DFT results

## loss of one Cl atom from adsorbed RuCl4 to the Ru(0001) surface, leaving RuCl3* and Cl*, at a C2H5 precoverage of 4.9 per nm², cell cross-section 1.02 nm^2
rev-vdW-DF2 results
remark: this method missed its lab check on clean surfaces' barriers; the layer has a lower arrangement that the search missed; the barrier may be too high, as the path starts above the reactants' lowest state; the layer rearranges into a higher form than its reference, and a lower one may exist; the search may have missed a lower arrangement of the layer; any barrier to entering the layer is left out
energy of the activated complex relative to the reactant in the gas phase: -3.36 eV